First-principles data

According to r²SCAN, NaReO4 (I41/a) has an rms thermal displacement of Na atoms parallel to c at 298 K of 0.145 angstrom, an rms vibrational amplitude of sodium in a direction perpendicular to c at 298 K of 0.152 angstrom, an rms thermal displacement of Re atoms parallel to c at 298 K of 0.114 angstrom, an rms vibrational amplitude of rhenium in a direction perpendicular to c at 298 K of 0.104 angstrom, an rms thermal displacement of O atoms parallel to c at 298 K of 0.137 angstrom and an rms vibrational amplitude of oxygen in a direction perpendicular to c at 298 K of 0.129 angstrom.